Compound; Symmetry; Case; Functional; Volume [Å3/atom]
ordered Ge2.5Si0.5N4; F-43m, cubic; +2% isotropic strain within the (111) plane; PET-MAD-S 1.6 (machine-learned potential); 10